Computed values

compound; space group; case; functional; remark; result
Ba5Ta2Nb2O15; P3m1; -; DFT-PBEsol; -; "harmonic mean of the directional hole effective masses 1.446 m_e; alloy formation enthalpy from the P-3m1 parent compounds Ba₅Ta₄O₁₅ and Ba₅Nb₄O₁₅ 0.140 meV per atom"
ScYAs; P4/nmm; (101)-oriented surface, 14.4 Å thick; DFT-PBEsol; -; surface energy per unit area 1.7 J m-2
Ga₃RhY₃Si₂; P31m; neutral point defect Yᵢ, cell size N_atoms = 27; DFT-PBEsol; -; electronic DOS in a window of about ±0.4 eV centered on the Fermi energy 0.395 states/eV per atom
NbCrCN; R3m; -; DFT (r2SCAN); -; "polycrystalline P-wave velocity 8.385 km/s; polycrystalline transverse sound velocity 4.892 km/s; Debye temperature from elastic constants 748.2 K"
Al₆Pd₄Ca; P-6m2; neutral point defect Pd_Al (12-fold site), supercell size: 33 atoms, reference: pure elements; TM; doubtful: it includes the strain energy of another functional's geometry; E_form 0.4 eV
GaInScN₃; P-3m1; point defect Ti_Sc, 1 of 8 replaced; DFT (LDA); doubtful: it includes the strain energy of another functional's geometry; substitution energy E_sub 1.4 eV
CoPTe; Pca2₁; (010)-oriented surface, 11.6 Å thick; TM; -; ionization potential 4.9 eV
HgAg₂Pd₄; Immm; -; DFT (LDA); -; electronic DOS in a window of about ±0.4 eV centered on the Fermi energy 0.785 states/eV per atom
Ga₄Au₇Y₃; P-1; neutral point defect V_Au (next to 6 Au, 2 Ga and 4 Y), supercell size: 28 atoms, reference: pure elements; hybrid DFT (HSE06); doubtful: it includes the strain energy of another functional's geometry; E_form 0.8 eV
ZnS₂C₂O₆F₆; R-3; 2D sheet, 2 ML; MVS; -; CBM depth below vacuum 1.2 eV
Bi₃Ca₅O; Fmmm; point defect As_Bi (9-fold site), 1 of 12 replaced; HSE12s; -; electronic DOS in a window of about ±0.4 eV centered on the Fermi energy 0.196 states/eV per atom
AlIn₂Sc₃N₆; Pmm2; neutral point defect V_In (site 1 of 2), supercell size: 48 atoms, reference: pure elements; DFT-PBEsol; doubtful; E_form 4.4 eV
double perovskite BYNO; -; -; DFT-PBEsol; -; formation energy per atom -3.2 eV/atom
LiRbSe; P4/nmm; (100)-oriented surface, 6.8 Å thick; DFT-PBEsol; -; ionization potential 4.0 eV
1T-vanadium disulfide; P-3m1; point defect Sc_V, 1 of 9 replaced; rVV10; -; substitution energy E_sub -1.4 eV
tetragonal silicon disulfide; I-42d; point defect Fe_Si, 1 of 8 replaced; DFT (r2SCAN); -; "total spin magnetic moment of the cell 4 μB; maximum site-projected spin moment 3.182 μB"